DFT results

Formula; Case; Theory; Remark; Stable charge from the valence band maximum to the conduction band minimum of Si0.5Ge0.5 [e]
O vacancy near the interface of SiO2 on relaxed Si0.5Ge0.5(001); 3.1 Å into the amorphous SiO2 from interface 1, at a site bonded to 2 Si; r2SCAN; "one site in one model; shallow levels aren't counted"; 0.00